Simulation summary

| formula | space group | theory | result |
|---|---|---|---|
| YAlInN3 (yttrium aluminum indium nitride) | P3m1 | PBEsol | lowest optical phonon at the zone centre (negative if imaginary) 105.5 cm⁻¹ |
| Sr5CoSn3O12 (strontium cobalt tin oxide) | Cm | PBE+U | volume 14.8 Å³/atom |